compound; symmetry; method; remark; E_mix (ref. Ag2CuPSe4 and Au2CuPSe4, both I-4) [meV/atom]
AgAuCuPSe4; I-4, No. 82; HSE; doubtful: the cell and its end members may not have kept one structure; -4.534